{"formula": "HfTe3", "sg": "P21/m", "case": "S substituting for Te (site 1 of 3), 1 in 24", "xc": "MACE-MPA-0 (machine-learned potential)", "remark": "doubtful: it includes the strain energy of another functional's geometry", "substitution energy [eV]": -0.6}
{"formula": "Mo3Ta5", "sg": "C2/m", "case": "niobium-for-tantalum substitution (Nb_Ta) (site 3 of 3), 1-in-15 replacement", "xc": "PET-MAD-S 1.6 (machine-learned potential)", "substitution energy [eV]": 0.1}
{"formula": "NiIrNbMg", "sg": "F-43m", "xc": "PBEsol", "density of states within about 0.4 eV of the Fermi level [states/eV per atom]": 0.856}
{"formula": "La2SeF2Cl2", "sg": "R-3m", "case": "two-dimensional (2D) nanosheet, 2 ML", "xc": "HSE06+D3", "ionization potential [eV]": 7.4}